DFT results

DFT-HSE06 run on V5Ru2Fe(100) slab in I4/mmm, 6.2 Å slab (remark: doubtful: it includes the strain energy of another functional's geometry) finished: surface energy per unit area = 3.21 J/m²
HISS run on HfMoWO9 in P4mm finished: calculated energy band gap = 0.00 eV